BSi3Y5 (space group P63/mcm, No. 193) was studied in PBE (remark: doubtful: the average over energy may be far from the value at the Fermi level itself, and can even change the other way), where its DOS near E_F (about ±0.4 eV) equals 0.704 states/eV per atom. Within rev-vdW-DF2, Pt2SnTaTe8 (space group P2/m, No. 10) (biaxially strained by +1.5% in the (001) plane, cell otherwise fixed) is found to have a DOS near E_F (about ±0.4 eV) of 0.580 states/eV per atom, an energy relative to the unstrained structure of 3.651 meV per atom and an average of the two in-plane principal stresses (tension taken as positive) of 1.385 GPa. Within PBE, Mg2LaCo9 (space group R-3m) is found to have a DOS near E_F (about ±0.4 eV) of 1.215 states/eV per atom. AuCu9Ga2 (space group P3m1, No. 156) (biaxially strained by -0.8% in the (0001) plane) was studied in AM05 (remark: doubtful), where its DOS near E_F (about ±0.4 eV) equals 0.317 states/eV per atom. CdO3Sn2 (space group P4/nmm, No. 129) (at the lattice parameters of Sn2ZnO3) was studied in LDA, where its DOS near E_F (about ±0.4 eV) equals 0.210 states/eV per atom. Within PBEsol, O5SiW (space group Amm2, No. 38) is found to have a DOS near E_F (about ±0.4 eV) of 0.160 states/eV per atom. Ge3HMg5 (space group I4/mcm, No. 140) was studied in PBE, where its DOS near E_F (about ±0.4 eV) equals 0.241 states/eV per atom. AlCu3Ni2 (space group Pm, No. 6) (biaxially strained by +2.4% in the (001) plane, cell otherwise fixed) was studied in PBE, where its DOS near E_F (about ±0.4 eV) equals 0.785 states/eV per atom, its spin polarisation near the Fermi level equals -28.71 %, its largest local magnetic moment (spin contribution) equals 0.415 μ_B, its energy relative to the unstrained structure equals 13.58 meV per atom and its average of the two in-plane principal stresses (tension taken as positive) equals 7.213 GPa. Within PBEsol, Ti6AlSiC4 (space group P-6m2) is found to have a DOS near E_F (about ±0.4 eV) of 0.316 states/eV per atom. FKNb4O5 (space group P4/mmm, No. 123) (sheared by +1.8% between the [100] and [001] axes) was studied in r²SCAN, where its DOS near E_F (about ±0.4 eV) equals 0.202 states/eV per atom, its energy relative to the unstrained structure equals 0.778 meV per atom and its shearing stress equals 1.053 GPa. Within BLYP, LaYCo6Sn4 (space group P6/mmm) (remark: doubtful) is found to have a DOS near E_F (about ±0.4 eV) of 0.921 states/eV per atom. Within revPBE, Fe3AlH (space group Pm-3m) (spins ferromagnetic) is found to have a DOS near E_F (about ±0.4 eV) of 0.723 states/eV per atom, a spin polarisation near the Fermi level of -66.03 % and a largest local magnetic moment (spin contribution) of 2.047 μ_B. Cu9NiPt2 (space group P4/mmm, No. 123) (sheared by +2.4% between the [001] and [100] axes) was studied in PBEsol (remark: doubtful), where its DOS near E_F (about ±0.4 eV) equals 0.484 states/eV per atom and its shearing stress equals 2.226 GPa. Within LAK, C5Ge3Si8 (space group Cm, No. 8) ([001] axis strained uniaxially by +2.4%) is found to have a DOS near E_F (about ±0.4 eV) of 0.097 states/eV per atom. Within LDA, TiTaNbC3 (space group P-3m1) (P-3m1 order with 33% unlike pairs) is found to have a DOS near E_F (about ±0.4 eV) of 0.317 states/eV per atom. Within LDA, Ag11NiSbSn3 (space group Pm, No. 6) (biaxially strained by -1% in the (100) plane) is found to have a DOS near E_F (about ±0.4 eV) of 0.320 states/eV per atom.